crystal & symmetry & case & theory & remark & result \\
\hline
β-gallium sesquioxide & C2/m & Mg at an interstitial site, in the lowest form on its migration path & GGA-PBEsol & a rival form or path lies close; not checked against measurements & min eig(P$_{ij}$), elastic dipole tensor, q = +2, E$_F$ − E$_{VBM}$ = 0 (positive for expansion) 11.6 eV; middle principal elastic dipole moment at charge +2, Fermi level at VBM (sign convention: positive expands the crystal) 17.9 eV; largest principal value of the elastic dipole tensor in charge state +2 with the Fermi level at the VBM (positive for lattice expansion) 20.0 eV \\
monoclinic hafnium(IV) oxide & P2$_1$/c & F-on-O substitution neighboring H at an interstitial site, in its lowest form at each charge & HSE & not checked against measurements & minimum principal component of the elastic dipole tensor for q = 0 (positive = expansive) -2.3 eV; middle principal value of the elastic dipole tensor P$_{ij}$ at q = 0 (positive = expands the crystal) 1.2 eV; largest eigenvalue of the defect force-dipole tensor at charge 0 (positive when the defect expands the lattice) 6.1 eV \\
zincblende aluminium arsenide & F$\bar{4}$3m & Al vacancy neighboring an As vacancy, in its lowest form at each charge & HSE & not checked against measurements & min eig(P$_{ij}$), elastic dipole tensor, q = -2, E$_F$ − E$_{VBM}$ = 0 (positive for expansion) -14.6 eV; middle principal elastic dipole moment at charge -2, Fermi level at VBM (sign convention: positive expands the crystal) -14.6 eV; largest principal value of the elastic dipole tensor in charge state -2 with the Fermi level at the VBM (positive for lattice expansion) -9.2 eV \\
4H-SiC & P63mc & B on C's site, in its lowest form at each charge & HSE & not checked against measurements & min eig(P$_{ij}$), elastic dipole tensor, q = +1, E$_F$ − E$_{VBM}$ = 0 (positive for expansion) 5.0 eV; middle principal elastic dipole moment at charge +1, Fermi level at VBM (sign convention: positive expands the crystal) 5.0 eV; largest principal value of the elastic dipole tensor in charge state +1 with the Fermi level at the VBM (positive for lattice expansion) 10.2 eV \\